[EAM (force field)] ε-elemental iron, uniaxially strained by +3% along [112̄0] (remark: doubtful): E(ε) − E(0) = -32.82 meV per atom, uniaxial stress (tension positive) = -6.719 GPa
[RPBE] Sr2TiNbO6 in P4/mmm, -1% biaxial strain in the (001) plane: atomic volume = 12.9 Å³ per atom
[GGA-PBE] rutile hafnium dioxide in P4₂/mnm, #136, under an applied pressure of 12 GPa: static relative permittivity = 24.1; vs expt.: HfO2 (phase not stated) at ambient pressure: static permittivity 25 (bulk value)
[GGA-PBE] VTiHfN₃ in C2/c, #15 (remark: doubtful): maximum local spin moment = 0.655 μB
[GGA-PBE] FeLi₂P₂Te₆ in P312, #149 (remark: doubtful): density of states within about 0.4 eV of the Fermi energy = 0.280 states/eV per atom
[GGA-PBEsol] Ti₃Se₄ in C2/m, #12, shear strain of +3% between the [001] and [010] directions: magnetic moment per atom = 0.00 μ_B/atom
[GGA-PBEsol] SnGeSi2O8 in C2, +1.6% uniaxial strain along [100], other dimensions held: electron effective mass m* = 0.61 m_e
[GGA-PBEsol] hcp Pt in P63/mmc, +4.5% biaxial strain in the (0001) plane, other dimensions held: calculated electronic band gap = 0.00 eV; vs expt.: unstrained Pt (phase not stated): band gap 0 eV (a metal, no gap)